Simulation summary

- vanadium (V) (Im3̄m), stretched along [100], otherwise unconstrained: r²SCAN small-strain Young's modulus 169 GPa
- SiO₂ layer on the (110) surface of silicon, Si atom (bonded to 2 O at 1.60 to 1.61 Å, 1 Cl at 2.03 Å and 1 Si at 2.32 Å; bonded to the added Cl; 1.3 Å into the amorphous SiO2 from the interface) at a Si dangling bond (backed by two O and one Si) with added Cl (charge 0; 1.8 Å into the amorphous SiO2 from the interface) in a stack: HSE06 ΔSCF (remark: atoms' shifts narrowly missed their lab check; one small model of the interface; the frozen core made Si's shifts 12% too large in test molecules; includes this model's interface dipole) Si 2p core-level shift relative to the mean binding energy inside defect-free Si 2.54 eV
- amorphous In-Zn oxide (In:Zn = 1:1), O atom (bonded to 2 In and 2 Zn; 3.35 Å from the defect) at an O vacancy holding one H (charge -1; as H on metal; the missing O was bonded to 1 In and 2 Zn; nearest metals Zn at 1.7 Å, Zn at 1.9 Å, In at 2.1 Å, Zn at 3.3 Å and Zn at 3.5 Å): r²SCAN (remark: not checked against measurements; a learned potential made the glass; it may ionize in a larger cell; metals trap two of the electrons, and in HSE06 such forms are almost never as stable as charge +1; without the cell's charged background, about 0.2 eV higher per unit of positive charge; with the core hole its sign may differ) initial-state O 1s core-level shift (CLS) from the mean O binding energy in the defect-free film 0.17 eV, initial-state ΔBE(O 1s) vs. the same atom without the defect 0.04 eV
- SiH₂CH₃ on Si-terminated NiSi₂(111) with 5.2 preadsorbed CH₃ per nm², periodic surface cell of 1.15 square nanometres: optB88-vdW//rev-vdW-DF2 (remark: the same calculation in rev-vdW-DF2 missed its lab check on clean surfaces) formation energy w.r.t. CH₄(g) + SiH₄(g) + H₂(g) -0.27 eV, adsorption energy relative to that on the clean surface (positive = destabilized) 0.25 eV
- monoclinic hafnia, Si-C pair (Si_Hf–C_O), O sublattice position coordinated by 4 Hf atoms, mean separation 2.20 Å, total spin magnetization 1 μB (charge state -1), 0 μB (charge state -2): HISS (remark: one charge is never the lowest (negative U); this method missed its lab check) (-/2-) charge transition level above the VBM 4.09 eV, (-/2-) charge transition level below the CBM 2.48 eV
- indium phosphide (InP) (P6₃mc), cleavage along the (101̄0) plane, hexagonal wurtzite, split between atomic layers originally 2.41 Å apart, In and P in both surface layers: r²SCAN (remark: on a k-mesh that may miss the band edges) computed Eg (rigid opening δ = 0.15 Å) 1.04 eV, computed Eg (rigid opening δ = 0.3 Å) 0.98 eV, computed Eg (rigid opening δ = 0.45 Å) 0.92 eV, computed Eg (rigid opening δ = 0.6 Å) 0.86 eV, computed Eg (rigid opening δ = 0.8 Å) 0.78 eV, computed Eg (rigid opening δ = 1.05 Å) 0.68 eV
- bare Ru(0001) surface, band of the antisymmetric C-H stretch of CH3 bonded to O (2 modes per cell) at the reacting site before the step OMe* → H2C=O* + H* (earlier: OMe is adsorbed alone), slab model with a cell area of 1.0 nm²: r2SCAN+rVV10 mean length of the bonds involved in the stretch 1.093 Å, Cartesian interatomic force constant along the bond 30.0 eV/Å²
- conversion of surface-bound Al(CH₃)₂ and CoCl₂ into surface-bound Al(CH₃)₂Cl and CoCl on Co(0001): harmonic transition-state theory on r2SCAN+rVV10//rev-vdW-DF2 (remark: the same calculation in rev-vdW-DF2 missed its lab check on barriers; the path may rise further; only an estimate, as no saddle converged; a reactant or product has no intact minimum; further bonds break past the saddle) log10 of the forward rate coefficient in s⁻¹ per surface site at 200 °C, for unit coverages of the reactants 9.1, log10 of the forward rate coefficient in s⁻¹ per surface site at 300 °C, for unit coverages of the reactants 9.7, log10 of the forward rate coefficient in s⁻¹ per surface site at 400 °C, for unit coverages of the reactants 10.1